Calculated properties

formula & symmetry & system & theory & remark & result \\
\hline
La7BiO12 & P3m1 & - & r2SCAN+rVV10 & - & enthalpy of formation -3.44 eV per atom \\
Sr2Zr7O16 & R-3 & - & r2SCAN & - & computed E$_g$ (direct) 4.72 eV \\
LaBiW2O9 & P21/c & - & r2SCAN & - & enthalpy of formation -2.47 eV per atom \\
PtCuZn$_2$ & I4/mmm, #139 & (112) slab, sites: 1 & RPA, on RPBE's structures & relaxed again to a volume 8% larger than its try's & hydrogen adsorption energy in the random phase approximation -0.20 eV \\
Al$_2$W$_3$N$_6$ & Cmcm, #63 & (010) slab & r2SCAN & perhaps lowered by a distortion & surface formation energy 2.65 J m⁻² \\
Ba$_2$BS$_6$ & P2$_1$/c, #14 & cesium atom occupying a barium lattice site & r2SCAN+rVV10, against HSE06's band edges & - & distance of the deepest charge transition level from the closer band edge 0.69 eV; acceptor ionization energy ΔE$_A$ from the valence band edge 0.69 eV \\
Pd$_4$Hg$_2$SbTe$_2$ & P6$_3$/mmc, #194 & - & r2SCAN & - & shear modulus of elasticity 22 GPa; Young's modulus 61 GPa \\
U$_2$ZrO$_4$Cl$_8$ & P$\bar{1}$, #2 & - & r2SCAN & - & magnetic moment per atom 0.00 μB/atom \\
Sr$_2$P$_7$Br & P2$_1$3, #198 & (100) slab & r2SCAN & - & surface formation energy 0.32 J m⁻² \\
AcNi$_2$As$_2$ & Pnma, #62 & (001) slab, non-spin-polarized & PBEsol & - & work function Φ 3.25 eV \\
Zr$_3$Pt$_3$Sb$_4$ & I$\bar{4}$3d, #220 & interstitial hydrogen & r2SCAN & - & binding energy (BE) of one additional H atom -1.31 eV; ΔV on adding one H atom 4.2 Å3; difference in total cell magnetic moment (with minus without one interstitial H atom) 0.00 Bohr magnetons \\
PdAlTe$_2$ & P$\bar{3}$m1, #164 & - & r2SCAN+rVV10 & - & average volume per atom 27.8 Å3/atom \\
LiCd$_2$AlTe$_4$ & Pmn2$_1$, #31 & - & r2SCAN+rVV10 & - & density 4.98 g/cc; E$_{compound}$ − E$_{competing}$ phases 1 meV per atom; cohesive energy 2.93 eV per atom \\
Ba$_2$SrBi$_6$Ta$_6$O$_{27}$ & Immm, #71 & (031) slab & r2SCAN & - & surface formation energy 1.05 J m⁻² \\
LiPa$_3$O$_8$ & P$\bar{6}$, #174 & - & r2SCAN & - & density 7.72 g/cc; E$_{compound}$ − E$_{competing}$ phases 49 meV per atom; cohesive energy 7.27 eV per atom \\
MoZn4In7Sn4Sb15Cl & P1 & - & r2SCAN+rVV10 & - & average volume per atom 31.8 Å3/atom \\